PBEsol+DMFT gives Ti4O5 in I4/m a largest lasting moment of a d shell in the paramagnet of 0.180 μB, a largest instantaneous moment of a d shell of 1.435 μB and a mass enhancement of the quasiparticles of 1.372.
PBEsol+DMFT predicts that a (001) film of Mn3P (ca. 9 Å thick) (remark: not the ground state) has a largest lasting moment of a d shell in the paramagnet of 3.309 μB and a largest instantaneous moment of a d shell of 3.517 μB.
PBEsol+DMFT predicts that TaMnIr2 in P4/mmm has a largest lasting moment of a d shell in the paramagnet of 1.976 μB and a largest instantaneous moment of a d shell of 2.658 μB.
PBEsol+DMFT gives Co2AlSi2 in P-3m1 a largest lasting moment of a d shell in the paramagnet of 0.057 μB and a largest instantaneous moment of a d shell of 1.284 μB.